Computed values

## CoCr2Se4 in C2/m, (110) surface, 3.4 Å film
HISS results
magnetic moment: 1.00 μB per atom

## tetragonal Ni5Cu4 in I4/mmm, tetragonal
HSE06 results
remark: doubtful: the run may have ended in a false, metastable or unconverged electronic or spin state
magnetic moment: 0.38 μB per atom

## full-Heusler TiCo2Si, (110)-oriented surface, 4.0 Å film
vdW-DF2 results
remark: doubtful
magnetic moment: 0.00 μB per atom

## tetragonal Cu2ZrF8 in I422, tetragonal, (101)-oriented surface, 4.7 Å film
r2SCAN results
magnetic moment: 0.18 μB per atom